{"formula": "adlayer of dmap on Al/Ni-terminated NiAl(110)", "case": "0.94 nm² cell, dmap: 1-dimethylamino-2-propoxide", "xc": "rev-vdW-DF2", "remark": "the surface itself rearranges; a forced packing, past saturation", "surface work function at 5.3 adsorbates/nm² [eV]": 3.64, "mean Bader charge per adsorbate at 5.3 per nm² [e]": -0.83}
{"formula": "initially unpassivated gold (100) surface with bromine adsorbed to an areal density of 0.7 atoms/nm²", "case": "1.34 nm² cell", "xc": "r²SCAN+rVV10", "remark": "this method missed its lab check on level shifts", "work function [eV]": 5.29, "work function change relative to the unmodified surface [eV]": 0.17}
{"formula": "RuAl", "sg": "Pm-3m", "case": "free-standing 0.21 nm thick (110) film, 1 atomic layer", "xc": "PBEsol on rescaled r²SCAN geometries", "remark": "this method missed its lab check on elements' work functions", "work function [eV]": 4.83}
{"formula": "ethylcyclopentadienyl adsorbates on molybdenum (110)", "case": "1.75 nm² cell", "xc": "rev-vdW-DF2", "surface work function at 2.3 adsorbates/nm² [eV]": 3.34, "mean Bader charge per adsorbate at 2.3 per nm² [e]": -1.15, "surface work function at 2.9 adsorbates/nm² [eV]": 3.39, "mean Bader charge per adsorbate at 2.9 per nm² [e]": -1.11, "surface work function at 3.4 adsorbates/nm² [eV]": 3.38, "mean Bader charge per adsorbate at 3.4 per nm² [e]": -1.10}
{"formula": "an adlayer of C6H6 on Si-terminated Mo3Si(110)", "case": "2.03 nm² cell", "xc": "rev-vdW-DF2", "surface work function at 0.5 adsorbates/nm² [eV]": 4.47, "mean Bader charge per adsorbate at 0.5 per nm² [e]": 0.03, "surface work function at 1.0 adsorbates/nm² [eV]": 4.33, "mean Bader charge per adsorbate at 1.0 per nm² [e]": 0.01, "surface work function at 1.5 adsorbates/nm² [eV]": 4.27, "mean Bader charge per adsorbate at 1.5 per nm² [e]": 0.00}
{"formula": "an adlayer of NH3 on Si-terminated ZrSi2(021) (axes c < a < b)", "case": "0.92 nm² cell", "xc": "rev-vdW-DF2", "surface work function at 1.1 adsorbates/nm² [eV]": 4.16, "mean Bader charge per adsorbate at 1.1 per nm² [e]": 0.02, "surface work function at 2.2 adsorbates/nm² [eV]": 3.56, "mean Bader charge per adsorbate at 2.2 per nm² [e]": 0.00, "surface work function at 3.3 adsorbates/nm² [eV]": 3.19, "mean Bader charge per adsorbate at 3.3 per nm² [e]": -0.03}
{"formula": "an adlayer of CH3 on Al-terminated Al3Ta(110)", "case": "1.4 nm² cell", "xc": "rev-vdW-DF2", "surface work function at 0.7 adsorbates/nm² [eV]": 4.21, "mean Bader charge per adsorbate at 0.7 per nm² [e]": -0.73, "surface work function at 2.9 adsorbates/nm² [eV]": 4.68, "mean Bader charge per adsorbate at 2.9 per nm² [e]": -0.71, "surface work function at 4.3 adsorbates/nm² [eV]": 4.85, "mean Bader charge per adsorbate at 4.3 per nm² [e]": -0.70}
{"formula": "CH3-covered Al/Rh-terminated RhAl(110)", "case": "1.01 nm² cell", "xc": "rev-vdW-DF2", "remark": "the surface itself rearranges; a forced packing, past saturation; may be far too high, as forms that rebuild the surface were set aside", "surface work function at 12.9 adsorbates/nm² [eV]": 4.32, "mean Bader charge per adsorbate at 12.9 per nm² [e]": -0.42}
{"formula": "bare C54-TiSi2(001)", "case": "full inhibitor layer of 3-hexyne (bound by hexyne → C6H9* + H*), 1.57 nm² cell, 2.6 molecules per nm²", "xc": "r²SCAN+rVV10", "remark": "the slab has a lower form", "work function [eV]": 3.11}
{"formula": "clean Rh(100)", "case": "1.15 nm² cell", "xc": "r²SCAN+rVV10", "remark": "its electronic state is in doubt", "work function [eV]": 5.20}
{"formula": "Al3Ti", "sg": "I4/mmm, #139", "case": "freestanding NW (wire axis ∥ [100], D = 0.46 nm), D022 structure, 4 atoms per repeat, as Al3Ti", "xc": "DFT (r2SCAN)", "remark": "this method missed its lab check on elements' work functions; magnetic here, unlike the bulk, perhaps spuriously; counted from a Fermi level inside its gap", "work function [eV]": 3.80}
{"formula": "initially bare Al(110), after adsorbing 17.8 Cl per nm²", "case": "0.90 nm² cell", "xc": "r²SCAN+rVV10", "remark": "a rebuilt layer, which a real surface needn't reach; this method missed its lab check on level shifts", "work function [eV]": 5.89, "work function change relative to the unmodified surface [eV]": 1.71}
{"formula": "Ir", "sg": "Fm-3m, #225", "case": "unsupported (100) film with a thickness of 1.16 nm, made, 6 atomic layers", "xc": "RPBE on rescaled r²SCAN geometries", "remark": "this method missed its lab check on elements' work functions", "work function [eV]": 5.41}
{"formula": "adlayer of dmbd on Ru(10-11)", "case": "0.93 nm² cell, dmbd: 2,3-dimethylbutadiene", "xc": "rev-vdW-DF2", "remark": "a forced packing, past saturation", "surface work function at 4.3 adsorbates/nm² [eV]": 3.13, "mean Bader charge per adsorbate at 4.3 per nm² [e]": -0.48}
{"formula": "RhSi", "sg": "Pnma, #62", "case": "freestanding NW (wire axis ∥ [001], D = 0.47 nm), 8 atoms per repeat, as Rh4Si4", "xc": "PBEsol on rescaled r²SCAN geometries", "remark": "this method missed its lab check on elements' work functions; partly reconstructed from the ideal cut; counted from a Fermi level inside its gap", "work function [eV]": 4.32}
{"formula": "pseudomorphic osmium on vanadium (110)", "case": "1 monolayer", "xc": "r²SCAN+rVV10", "remark": "the slab's magnetism may be an artefact", "work function [eV]": 4.96, "minimum interatomic distance between the first monolayer and substrate V [Å]": 2.49, "average Bader charge of the first-layer atoms [e]": -0.51, "magnitude of the Hirshfeld spin population N↑ − N↓ per atom in the top layer [μB]": 0.00, "d-band centre of the outermost atomic layer, referenced to the Fermi energy [eV]": -1.93}